crystal	symmetry	system	functional	remark	result
NaH₄O₂I	P-1	substitutional Te impurity at the I site, substituted fraction x = 1/6	r2SCAN+D3(BJ)-ATM	-	net spin moment of the cell 1 μB; largest spin moment on one atom 0.413 μB
Ga₂NiFe₄	R-3m	neutral C interstitial, 28-site supercell	r2SCAN+rVV10	doubtful	net spin moment of the cell 38.98 μB
Sn₃BaO₄	P-62c	substitutional Bi impurity at the Sn site, substituted fraction x = 1/12	r2SCAN	-	net spin moment of the cell 1 μB; largest spin moment on one atom 0.104 μB
Ta₄Ba₅O₁₅	P-3m1	substitutional Sc impurity at the Ta site (3-fold site), substituted fraction x = 1/4	SCAN	-	net spin moment of the cell 2 μB; largest spin moment on one atom 0.560 μB
NiCo2O4	I41/amd	Pt substituting for Ni, 1 in 4	HSE06	-	net spin moment of the cell 8 μB; largest spin moment on one atom 1.745 μB; density of states within about 0.4 eV of the Fermi level 0.001 states/eV per atom
LaY2Sc3O9	P1	Ca substituting for Y (site 1 of 2), 1 in 4	PBEsol+SOC	-	net spin moment of the cell 0.988 μB; largest spin moment on one atom 0.392 μB; largest orbital moment on one atom, in size 0.003 μB
AlIrNbLi	F-43m	neutral Ir-on-Al antisite defect, 32-site supercell	PBEsol	doubtful: the moment doesn't fit the electron count, so bands are partly filled on this k-mesh	net spin moment of the cell 2.777 μB; largest spin moment on one atom 0.841 μB
VMgO₃	Cmcm	substitutional Zn impurity at the vanadium site, x_Zn = 12.5%	PBEsol+U	-	net spin moment of the cell 5 μB; largest spin moment on one atom 1.045 μB
inverse perovskite AlCe₃C	-	substitutional Sn impurity at the Al site, substituted fraction x = 1/8	PBEsol+SOC	-	net spin moment of the cell 8.435 μB; largest spin moment on one atom 0.313 μB; largest orbital moment on one atom, in size 0.150 μB
β-Sr₂SiO₄	-	substitutional Na impurity at the Sr site (8-fold site), substituted fraction x = 1/8	r2SCAN	-	net spin moment of the cell 0.999 μB; largest spin moment on one atom 0.386 μB
CaGe₂O₅	Pbam	substitutional P impurity at the O site (site 4 of 4), substituted fraction x = 1/20	r2SCAN	-	net spin moment of the cell 1 μB; largest spin moment on one atom 0.425 μB
Ba4Nb2O9	P63/m	Sn substituting for Nb, 1 in 4	PBEsol	-	net spin moment of the cell 1 μB; largest spin moment on one atom 0.182 μB
AgFrGeF₆	P312	neutral native F interstitial, 27-site supercell	TASK	-	net spin moment of the cell 0.995 μB; largest spin moment on one atom 0.333 μB
InVO4	Pnc2	neutral V vacancy, 24-atom cell	PBEsol+SOC	-	net spin moment of the cell 4.999 μB; largest spin moment on one atom 0.711 μB; largest orbital moment on one atom, in size 0.006 μB
NiSr₄O₆	R-3c	neutral missing Sr atom (6-fold site), 44-site supercell	PBEsol+U	-	net spin moment of the cell 2 μB; largest spin moment on one atom 0.255 μB
ordered AlAs₀.₈₇₅Sb₀.₁₂₅	Cm	substitutional Pb impurity at the Al site (site 5 of 8), substituted fraction x = 1/16	BEEF-vdW	doubtful	net spin moment of the cell 0.333 μB; largest spin moment on one atom 0.036 μB